compound	case	method	remark	1σ spread in the O K-edge centroid shift across 29 sites [eV]	change in centroid energy of an atom's O K-edge absorption on introducing the defect, averaged over the 4 sites with a first coordination shell of 2 In and 1 Ga [eV]	change in centroid energy of an atom's O K-edge absorption on introducing the defect, averaged over the 6 sites with a first coordination shell of 2 In and 2 Ga [eV]	change in centroid energy of an atom's O K-edge absorption on introducing the defect, averaged over the 8 sites with a first coordination shell of 3 In and 1 Ga [eV]	shift of the O K-edge absorption centroid relative to the same atom without the defect, mean over the 3 sites bonded to 4 In [eV]	change in centroid energy of an atom's O K-edge absorption on introducing the defect, averaged over the 5 sites with a first coordination shell of 1 In and 2 Ga [eV]
amorphous In-Ga-O with In:Ga = 2:1	O atom (of those within 4 Å) whose 1s level changes most at an O vacancy (charge 0)	r²SCAN with half a core hole	such values missed their lab check; a learned potential made the glass; some sites may ionize in a larger cell; some sites aren't minima in HSE06; some sites include a lasting rearrangement of the glass	0.19	-0.16	-0.16	-0.19	-0.25	-0.20